Computed values

r2SCAN run on Au4Si in I4/m finished: density of states within about 0.2 eV of the Fermi level = 0.281 states/eV per atom
LDA run on Cu₂In₂Pd₃ in R3̄m, biaxially strained by +1% in the (0001) plane finished: density of states within about 0.2 eV of the Fermi level = 0.364 states/eV per atom
optB88-vdW run on SSbSc₂ in R3̄m finished: density of states within about 0.2 eV of the Fermi level = 0.501 states/eV per atom, mean Fermi velocity = 4.426 10⁵ m/s
PBEsol run on Hf₆Sb₂V in P6̄2m finished: density of states within about 0.2 eV of the Fermi level = 0.768 states/eV per atom
r2SCAN run on ZrNi2In5 in I4/mmm, +1% biaxial strain in the (001) plane finished: density of states within about 0.2 eV of the Fermi level = 0.365 states/eV per atom, energy relative to the unstrained cell = 1.821 meV/atom, mean in-plane stress, positive in tension = 1.524 GPa
BEEF-vdW run on Ag₃Au₂Ca₂ in C2/m finished: density of states within about 0.2 eV of the Fermi level = 0.310 states/eV per atom
vdW-DF-cx run on C₅Hf₂Nb₂W in R3m finished: density of states within about 0.2 eV of the Fermi level = 0.269 states/eV per atom
HSE06 run on MnNi₃Pt in I4mm (remark: not the ground state) finished: density of states within about 0.2 eV of the Fermi level = 0.216 states/eV per atom, spin polarisation near the Fermi level = -4.63 %, largest spin moment on one atom = 3.912 μB
r2SCAN run on CoNi₆Sb in P4/mmm, biaxially strained by +1% in the (110) plane, cell otherwise fixed finished: density of states within about 0.2 eV of the Fermi level = 0.931 states/eV per atom, spin polarisation near the Fermi level = -64.32 %, largest spin moment on one atom = 2.098 μB, energy relative to the unstrained cell = 2.898 meV/atom, mean in-plane stress, positive in tension = 4.226 GPa
mTASK run on Fe₅Ti in F4̄3m (remark: doubtful) finished: density of states within about 0.2 eV of the Fermi level = 0.318 states/eV per atom, spin polarisation near the Fermi level = -33.45 %, largest spin moment on one atom = 3.250 μB
WC run on CoFe₂Ge in F4̄3m, biaxially strained by -2% in the (110) plane finished: density of states within about 0.2 eV of the Fermi level = 0.438 states/eV per atom, mean Fermi velocity = 3.977 10⁵ m/s, spin polarisation near the Fermi level = 37.72 %, largest spin moment on one atom = 2.602 μB
HSE06 run on Ag₄Sn in C2/m, biaxially strained by +3.6% in the (100) plane, cell otherwise fixed finished: density of states within about 0.2 eV of the Fermi level = 0.233 states/eV per atom
LDA run on FeInMn₂N in P4/mmm finished: density of states within about 0.2 eV of the Fermi level = 0.900 states/eV per atom, spin polarisation near the Fermi level = -17.90 %, largest spin moment on one atom = 1.087 μB
HSE12s run on AgIn₃Ir₂Y₃ in P6̄2m, at p = 8 GPa finished: density of states within about 0.2 eV of the Fermi level = 0.484 states/eV per atom
rMS-RPBEl run on Cu₂Hf₃Ti in Amm2 finished: density of states within about 0.2 eV of the Fermi level = 0.526 states/eV per atom
revTPSS run on MoNb₃Ru₂ in P4/mmm, biaxially strained by +1% in the (001) plane finished: density of states within about 0.2 eV of the Fermi level = 0.797 states/eV per atom
PBEsol run on MoP₂ in C2/m finished: density of states within about 0.2 eV of the Fermi level = 0.219 states/eV per atom, energy relative to the Cmc21 structure = 17.45 meV/atom
SOGGA run on AuCNi₃ in Pm3̄m, lattice parameters set to Ni₃AuO values finished: density of states within about 0.2 eV of the Fermi level = 0.954 states/eV per atom, spin polarisation near the Fermi level = 2.36 %, shear modulus (Hill average) = 65.17 GPa, Young's modulus (Hill average) = 178.1 GPa, elastic constant C11 = 358.9 GPa, elastic constant C12 = 154.2 GPa
r2SCAN run on Al₂C₂FeV₃ in P3m1, biaxially strained by +2% in the (0001) plane finished: density of states within about 0.2 eV of the Fermi level = 0.441 states/eV per atom, spin polarisation near the Fermi level = -24.06 %, largest spin moment on one atom = 2.010 μB, energy relative to the unstrained cell = 9.288 meV/atom, mean in-plane stress, positive in tension = 6.338 GPa
r2SCAN run on GeMnZn in P4/nmm, lattice parameters set to MgMnGe values finished: density of states within about 0.2 eV of the Fermi level = 0.484 states/eV per atom, spin polarisation near the Fermi level = -32.47 %, largest spin moment on one atom = 3.709 μB
BEEF-vdW run on In₂S₃Sb₂Te₃ in P2/m (remark: doubtful) finished: density of states within about 0.2 eV of the Fermi level = 0.289 states/eV per atom
PBEsol run on B2 WMo in Pm-3m, -1% biaxial strain in the (001) plane finished: density of states within about 0.2 eV of the Fermi level = 0.522 states/eV per atom, mean Fermi velocity = 6.457 10⁵ m/s, energy relative to the unstrained cell = 5.596 meV/atom, mean in-plane stress, positive in tension = -5.832 GPa
AM05 run on HfNi4Zn2Ge in P4/mmm finished: density of states within about 0.2 eV of the Fermi level = 0.556 states/eV per atom
TM run on B19 PtV (remark: doubtful: the cell isn't fully relaxed) finished: density of states within about 0.2 eV of the Fermi level = 0.994 states/eV per atom, mean Fermi velocity = 3.155 10⁵ m/s